Computed values

compound & case & functional & result \\
\hline
hexagonal gallium nitride & S$_{N}$–Cd$_{Ga}$ pair, charge +1, spin 1/2, about C1 symmetry, nucleus: Ga with 4 N at 1.94 Å, 1.94 Å from the atom with the most spin & r2SCAN on HSE06 geometries & C$_{Q}$(⁶⁹Ga) 7.15 MHz; integrated spin magnetization in the atom's Voronoi volume -0.003 electrons \\
monoclinic gallium oxide & Cd$_{Ga}$ center, charge +1, spin 1, on the Ga site with 6 O at a mean 2.00 Å, about Cs symmetry, nucleus: Ga with 4 O at 1.82 to 1.88 Å, 1.88 Å from the atom with the most spin, mean of 2 alike & HSE & C$_{Q}$(⁶⁹Ga) 17.8 MHz; η 0.38; integrated spin magnetization in the atom's Voronoi volume -0.004 electrons; local s-channel spin population (PAW-sphere projection) -0.003 electrons; p-orbital spin population in the atom's PAW sphere -0.006 electrons; d-orbital spin population in the atom's PAW sphere 0.005 electrons \\